First-principles data

* 2-atom Rh cluster on CH₃-terminated Si(111), with one CH₃ per top-layer Si atom, lowest-energy structure found, unreacted with the surface: HSE06+D3(BJ)//r2SCAN+rVV10 (remark: the same calculation in r2SCAN+rVV10 missed its lab check; may include a change of the surface itself; an atom lies within the surface; includes the cost of raising sunken adatoms to the surface; rests on an intact structure that is metastable against reacting with the surface; the program warned about an electronic state) binding energy per atom against isolated adatoms (positive if bound) -2.41 eV, energy to detach one atom as an isolated adatom -4.81 eV
* GaAs(110) with full OH coverage of the surface Ga sites and full H coverage of the surface As sites (one per site), reaction O-H* + MoO2Cl2 → O-MoO2Cl* + HCl (first ligand exchange), surface cell area 1.35 nm²: HSE06-D3(BJ)//r2SCAN+rVV10 (remark: r2SCAN+rVV10 missed its lab check on barriers) activation barrier (from the adsorbed state) 0.69 eV, transition-state energy (relative to the separated reactants) -0.69 eV, reverse barrier (from the adsorbed products) 0.09 eV, overall barrier (largest rise from any state to a later one, desorption included) 0.82 eV
* monoclinic Al₇N₈Sc in Cm, substitutional Ni on the Al site (Ni_Al), ordered alloy, Wyckoff position 2a, coordinated by 4 N at an average distance of 1.91 Å: DFT-r2SCAN local moment on the Ni atom (charge -2, in its PAW sphere) 0.98 μB
* isolated neutral Xe–Hf atom pair, lowest electronic state found, relative to the separated-atom limit: scalar-relativistic Hartree-Fock (remark: not checked against measurements; lacks spin-orbit coupling, which matters here) interaction energy (1.2 Å apart) 145.9 eV, interaction energy (1.3 Å apart) 101.6 eV, interaction energy (1.4 Å apart) 71.46 eV, interaction energy (1.5 Å apart) 50.81 eV, interaction energy (1.6 Å apart) 36.48 eV, interaction energy (1.8 Å apart) 19.09 eV
* glassy InGaZnO₄, O atom (bonded to 3 Ga and 1 Zn; 3.68 Å from the defect) at an O vacancy holding two H (charge 0; as two H on metals; the missing O was bonded to 2 In, 1 Ga and 1 Zn; nearest metals Ga at 2.1 Å, In at 2.2 Å, Zn at 2.3 Å, In at 2.5 Å and Zn at 3.2 Å): DFT-r2SCAN (remark: not checked against measurements; a learned potential made the glass; with the core hole its sign may differ) initial-state O 1s binding-energy shift (relative to its element's mean in the defect-free film) 0.59 eV, initial-state O 1s binding-energy shift (relative to the same atom without the defect) 0.00 eV
* substitutional Al at the Si site 4.2 Å below the Ru/Si-terminated CsCl-type RuSi(110) surface: rev-vdW-DF2 (remark: this method missed its lab check on pure metals) substitution energy (Al taken from solid Al, Si returned to solid Si) -0.47 eV
* 5-layer stack of WSe2 in AbA BcB CbC BcB AbA stacking, sites labeled bottom to top, uppercase for anions and lowercase for cations: rev-vdW-DF2 with spin-orbit coupling (remark: not checked against measurements) mean electrostatic potential at layer 2's atoms minus layer 1's (from the bottom) -41.7 mV, mean electrostatic potential at layer 3's atoms minus layer 2's (from the bottom) -1.3 mV, mean electrostatic potential at layer 4's atoms minus layer 3's (from the bottom) 1.3 mV, mean electrostatic potential at layer 5's atoms minus layer 4's (from the bottom) 41.7 mV
* (110)-oriented W with a (2×1) superstructure of O in threefold hollows (one O per two surface W atoms), reaction SiMe3(NMe2) → C5H14NSi* + H* (by C-H scission, on the surface's metal atoms; SiMe3(NMe2) = (dimethylamino)trimethylsilane), cell footprint 1.13 nm², gas pressure set to 10 Pa: transition-state theory on r2SCAN+rVV10 (remark: this method missed its lab check on sticking probabilities; a lower path may exist; assumes that the H is carried off) log10 of the net rate per site in s⁻¹, ignoring competing reactions (150 °C) 4.4, log10 of the net rate per site in s⁻¹, ignoring competing reactions (250 °C) 4.1, log10 of the net rate per site in s⁻¹, ignoring competing reactions (350 °C) 3.7, log10 of the net rate per site in s⁻¹, ignoring competing reactions (450 °C) 3.3
* monoclinic HfO2 in P21/c, As on O's site, on the O site with 3 Hf neighbours at a mean 2.08 Å, net spin 0 μB at charge +7 and 1 μB at charge +6: DD-r2SCAN (remark: it has rearranged away from the named sites; one charge is never the lowest (negative U); an unsure charge correction; such values missed their lab check) vertical emission energy if radiative (electron capture at charge +7) 1.57 eV, vertical photoionization energy (electron release from charge +6) 6.37 eV
* wurtzite GaN in P63mc, Cr on Ga's site, charge +1, 2 unpaired electrons, no free-carrier scattering, averaged over directions: r2SCAN + T-matrix and Boltzmann transport (remark: this method missed its lab check on dopants that give free carriers; the defect's scattering is probably a little low; leaves out scattering by the defect's spin or reorientation; the change in the bonds probably reaches beyond the atoms calculated) threshold defect concentration (lowering the lattice thermal conductivity at 300 K by 10%) 3.3e+19 cm⁻³, threshold defect concentration (lowering the lattice thermal conductivity at 300 K by 50%) 6.8e+20 cm⁻³
* stepped 4H-SiC(0001̄) surface with bilayer steps, H-terminated except at the reaction site, reaction H(g) + SiH3* → SiH2* + H2(g) (abstraction by a radical) at a surface Si atom at a step's edge, neighbouring Si site occupied by H, cell area 2.62 nm²: ωB97M-V//r2SCAN+rVV10 (remark: r2SCAN+rVV10 missed its lab check on barriers; no saddle was found) overall barrier (largest rise from any state to a later one, desorption included) 0.04 eV
* Ca in place of Ba at the 180° domain wall on (100) in tetragonal BaTiO3, with a and b clamped to SrTiO3, charge 0, defect at (0, 0, 0) of the non-polar parent's cell, one defect per 65 Å² of wall, wall moving held flat: PBEsol on r2SCAN+rVV10 geometries (remark: not checked against measurements; the defect partly reverses its neighbours) barrier for the wall to step through the defect (easier direction) 0.242 eV, barrier for the wall to step through the defect (harder direction) 0.425 eV, highest overall climb for the wall to pass the defect (easier direction) 0.425 eV, highest overall climb for the wall to pass the defect (harder direction) 0.426 eV
* the gas-phase dissociation CHI2⁺ → CI2 + H⁺: ωB97M-V//ωB97X-D3(BJ) (remark: not checked against measurements) dissociation energy at 0 K 9.56 eV
* isolated neutral Ne–W atom pair, lowest-energy state found, classical scattering from the repulsive branch, as a function of c.m. collision energy: scalar-relativistic PBE0 (remark: not checked against measurements) momentum-transfer cross section (at 100 eV) 3.29 Å², momentum-transfer cross section (at 300 eV) 1.95 Å², momentum-transfer cross section (at 1000 eV) 1.03 Å², momentum-transfer cross section (at 3000 eV) 0.514 Å²
* amorphous SiO2 with 4.1 F per nm², etch step (*O)SiF3 + ClF3(g) → *OClF2 + SiF4(g) (ClF3 breaking the last Si-O back bond; once the site has reacted with 1 HF), at the Si that starts bonded to F at 1.56, F at 1.57, F at 1.57 and O at 1.61 Å, whose 1.61 Å bond breaks, 1.45 nm² cell: r2SCAN+rVV10 (remark: this method missed its lab check on barriers; a lower path may exist; one patch of a glass that a learned potential made; one site of one small amorphous model; other bonds change too; the surface is metastable, as it has a lower form) reverse barrier (from the adsorbed products) 0.55 eV
* the gas-phase reaction Co(MeCp)(CO)2 + NH3 → Co(NH2)(CO)2 + MeCpH: PBE0-D3(BJ) (remark: not checked against measurements; the saddle lies below the separated products; the products need a change of spin; the barrier from the reactants' complex may be much higher) activation enthalpy at 298 K (one step, from separated reactants) 172.6 kJ/mol, activation entropy at 298 K and 1 bar (one step, from separated reactants) -148 J/(mol K)
* gas-phase fragmentation of CHF₂I⁺ to I⁺ and neutral CHF₂: ωB97M-V//ωB97X-D3(BJ) (remark: not checked against measurements) dissociation energy at 0 K 2.67 eV
* gas-phase dissociative electron attachment e⁻ + Y(EtCp)3 → Y(EtCp)2⁻ + EtCp: ωB97M-V//ωB97X-D3(BJ) (remark: not checked against measurements; spin-contaminated) thermochemical threshold energy at 0 K 3.87 eV
* amorphous In-Ga-Zn-O (In:Ga:Zn = 1:3:2), Ga atom (bonded to 5 O; 3.93 Å from the defect) at an O vacancy holding one H (charge +1; as H on metal; the missing O was bonded to 1 Ga and 3 Zn; nearest metals Ga at 1.7 Å, Zn at 2.1 Å, Zn at 2.1 Å, Zn at 2.3 Å and Ga at 3.0 Å): HSE06 on r2SCAN geometries (remark: such values missed their lab check; a learned potential made the glass) quadrupole coupling C_Q of ⁷¹Ga 34.5 MHz
* the gas-phase dissociative electron attachment e⁻ + WOF4(OMe2) → WOF3(OMe2) + F⁻: PBE0-D3(BJ)//ωB97X-D3(BJ) (remark: not checked against measurements) thermochemical threshold energy at 0 K 1.82 eV
* gas-phase reaction Ta(NEt)F3 → Ta(NEt)F2 + F: a collision-limit estimate on ωB97M-V//PBE0-D3(BJ) (remark: not checked against measurements) log10 of an upper bound on the high-pressure rate constant in s⁻¹ (200 °C) -51.0, log10 of an upper bound on the high-pressure rate constant in s⁻¹ (300 °C) -39.0, log10 of an upper bound on the high-pressure rate constant in s⁻¹ (400 °C) -30.7
* amorphous In-Ga-Zn-O (In:Ga:Zn = 1:3:6), pristine, quenched model 3: r2SCAN ΔSCF (remark: such values missed their lab check; a learned potential made the glass) change in the mean binding-energy difference O 1s less In 3d (relative to crystalline In2O3) 0.26 eV, change in the mean binding-energy difference O 1s less Ga 2p (relative to crystalline β-Ga2O3) -0.25 eV, change in the mean binding-energy difference O 1s less Zn 2p (relative to crystalline ZnO) -0.24 eV
* clean molybdenum (110) surface, reaction MoO2(acac)2 → C10H13MoO6* + H* (by C-H scission; MoO2(acac)2 = bis(acetylacetonato)dioxomolybdenum), 1.54 nm² surface unit cell: RPBE//r2SCAN+rVV10 (remark: r2SCAN+rVV10 missed its lab check on barriers; other bonds change too) transition-state energy (relative to the separated reactants) -2.54 eV, largest barrier from a minimum on the path itself 0.22 eV
* clean copper (111) surface, tetrakis(dimethylamido)molybdenum adsorbed, 0.88 nm² surface unit cell: optB88-vdW//r2SCAN+rVV10 (remark: not checked against measurements; crowded by its periodic images) molecular adsorption energy (negative if bound) -1.40 eV